First-principles data

Crystal & Theory & Remark & Energy change on adsorbing a free atom at the step's foot (negative if bound) [eV] \\
\hline
single Cu adatom at an A-type step on Cu(111) with Ru in every other edge site & DFT (PBEsol) & the same calculation in r2SCAN+rVV10 missed its lab check on metal adatoms; the added element's arrangement is assumed & -4.015 \\